| compound | symmetry | case | functional | remark | result |
|---|---|---|---|---|---|
| Ba₂TiSnO₆ | P4/mmm, tetragonal | uniaxial [001] strain of +2.4% | r2SCAN | - | computed direct band gap 3.193 eV |
| Mg₂ZnO₃ | P3̄m1, trigonal | biaxial ε∥ = -1%, (112̄0) plane | optB88-vdW | - | me* 0.31 m0 |
| LiAu7O4 | C2/m | - | AM05 | doubtful: it includes the strain energy of another functional's geometry | heat of formation -0.08 eV atom⁻¹ |
| Sr₂Ta₂O₇ | Fd3̄m, cubic | - | MACE-MPA-0+D3(BJ) (machine-learned potential) | - | heat of formation -3.22 eV atom⁻¹ |
| CoNiAl₂ | P2/m, monoclinic | +1.5% biaxial (010) strain at constant perpendicular cell length | PBEsol | - | DOS within ~0.2 eV of EF 0.721 states/eV per atom; avg. Fermi velocity vF 3.291 10⁵ m/s; spin polarization ratio near the Fermi energy -37.89 %; maximum atom-resolved spin moment 0.718 Bohr magnetons; E(ε) − E(0) 6.067 meV/atom; average in-plane stress (σxx + σyy)/2 (tensile > 0) 5.266 GPa |
| cinnabar-type HgSe | P3221 | +0.5% biaxial strain in the (0001) plane | PBE+D3(BJ) | - | E(ε) − E(0) 0.139 meV/atom; average in-plane stress (σxx + σyy)/2 (tensile > 0) 0.197 GPa |
| perovskite KMgF3 | Pm-3m | - | rSCAN | - | computed band gap 8.18 eV |
| B2 CoHf | Pm3̄m, cubic | - | vdW-DF | not the ground state; doubtful: the cell isn't fully relaxed; without LO-TO splitting | highest Γ-point phonon frequency 166 1/cm |
| In6GaSbAs6 | R3m | at 1 GPa | r2SCAN | - | V/N 28.1 Å^3/atom |
| HfGeSi₂O₈ | Pmm2, orthorhombic | - | r2SCAN+rVV10 | - | V/N 10.3 Å^3/atom |
| L12 TiZn₃ | Pm3̄m, cubic | - | WC | - | DOS within ~0.2 eV of EF 0.780 states/eV per atom; avg. Fermi velocity vF 3.567 10⁵ m/s |
| MoReS₄ | R3m, rhombohedral | - | r2SCAN+D3(BJ) | - | heat of formation -0.72 eV atom⁻¹ |